r²SCAN predicts that CaPdO3 [Cmcm, No. 63] has a bulk modulus of 161 GPa.
r²SCAN predicts that the (100) facet of ordered W0.5Mo0.5Te2 [Pmma, No. 51] has a surface energy of 0.04 J/m².
r²SCAN gives the (11-21) facet of V2Mn5Co2Al3 [P-3m1, No. 164] a surface energy of 2.19 J/m².
HSE06 gives K3LiCuSiAs3 [P21/m, No. 11] a calculated least direct gap of 1.09 eV and a calculated band gap with spin-orbit coupling of 0.99 eV.
r²SCAN gives SrNi9 [P-1, No. 2] (remark: the magnetic order is undecided) a largest atomic moment of 0.80 μB, a magnetisation of 0.48 T, a size of the spin polarisation at Fermi level of 66 % and a lead of parallel spins over the best other order of 0.0 meV per magnetic atom.
r²SCAN gives TaNb5InSb [Pmm2] a resistivity at 300 K of a square wire 8 nm wide in r2SCAN of 151.0 μΩ cm.
r²SCAN predicts that ZnTi6N4 [Cmcm, No. 63] has a resistivity at 300 K of 56.2 μΩ cm.
perturbation theory (r2SCAN+U) predicts that CuTeCl5 [P4/n, No. 85] (temperature: 300, bands: hse06, carriers: electrons, doping: 19) has an electronic permittivity, as AMSET was given it of 5.0.
r²SCAN predicts that CaTa2O6 [Pbcn] has a formation energy of -3.27 eV per atom.
r²SCAN predicts that the (101) facet of chalcopyrite zinc tin arsenide has a surface energy of 0.66 J/m².
r²SCAN gives MgZn2BeO4 [I-42m, No. 121] a largest coupling of a longitudinal thickness vibration of 3.5 %, a largest longitudinal piezoelectric strain coefficient of 4.6 pC/N, a largest longitudinal piezoelectric stress coefficient of 0.84 C/m², a largest transverse coefficient e31,f of a clamped film of 0.88 C/m², a largest longitudinal piezoelectric voltage coefficient of 61.9 mV m/N and a largest harvesting figure e31,f²/ε of 11.0 GPa.
phonons alone in r2SCAN, at 300 K gives TlHf3S6 [P-3m1, No. 164] a mean free path of electrons at 300 K in r2SCAN of 3.1 nm.
anisotropic Eliashberg theory in PBEsol predicts that ZrMoGe [Cmce, No. 64] has a superconducting temperature by anisotropic Eliashberg theory of 3.2 K.
r2SCAN with the gap of HSE06, with independent particles gives zircon scandium vanadate (gap: HSE06, wavelength: 193, period: 100, width: 30, height: 150) a film's refractive index n at 193 nm of 2.53 and a film's extinction coefficient k at 193 nm of 1.04.
r²SCAN gives K2TlW2Mo2O12 [P-4m2, No. 115] a calculated band gap of 0.00 eV.
r²SCAN predicts that YTiNbO6 [Pna21] has a volume of 11.7 Å³ per atom.
r²SCAN predicts that Lu3O4F [C2] has a net magnetic moment of 0.00 μB per atom.
r²SCAN predicts that the (100) surface of NbPO2N2 [I41md] has a surface energy of 0.87 J/m².
r²SCAN gives the (130) surface of FeAl4N5 [I-4] a surface energy of 2.71 J/m².
r²SCAN gives PaUTi [P-6m2, No. 187] a largest atomic moment of 0.84 μB, a magnetisation of 0.00 T, a size of the spin polarisation at Fermi level of 0.00 % and a lead of parallel spins over the best other order of -39 meV per magnetic atom.
r²SCAN gives the (211) facet of Cu13Al2SnS16 [I-42m, No. 121] a surface energy of 0.60 J/m².
r²SCAN predicts that Be2SiS4 [Pmn21, No. 31] has a volume of 17.3 Å³ per atom.
r²SCAN gives PtAu4 [I4/m, No. 87] a calculated band gap of 0.00 eV.
HSE06 predicts that Zn2PdAuO4 [P2/m, No. 10] has a formation energy of -0.82 eV per atom.